Calculated properties

HSE predicts that Ir4CoAl5(110) (space group P4/mmm) (slab thickness = 8.4 Å) (remark: doubtful: it includes the strain energy of another functional's geometry) has a surface energy of 2.32 J m⁻². GGA-PBEsol predicts that VAu8(110) (space group I4/mmm) (slab thickness = 18.5 Å) (remark: not the ground state) has a workfunction of 5.04 eV.